Calculated properties

formula; system; functional; remark; mean inverse phonon lifetime at 2 THz from defect-induced force-constant changes alone [ns⁻¹]; mean inverse phonon lifetime at 3 THz from defect-induced force-constant changes alone [ns⁻¹]; mean inverse phonon lifetime at 4 THz from defect-induced force-constant changes alone [ns⁻¹]; mean inverse phonon lifetime at 6 THz from defect-induced force-constant changes alone [ns⁻¹]; mean inverse phonon lifetime at 8 THz from defect-induced force-constant changes alone [ns⁻¹]; mean inverse phonon lifetime at 12 THz from defect-induced force-constant changes alone [ns⁻¹]
4H-silicon carbide; gold dopant on a carbon site, 4H polytype, hexagonal (h) C site, charge +3, no free-carrier scattering, 1e20 defects/cm³; r2SCAN + T-matrix and Boltzmann transport; "this method missed its lab check on dopants that give free carriers; the defect's scattering is probably a little low"; 0.35; 2.2; 13; 170; 100; 100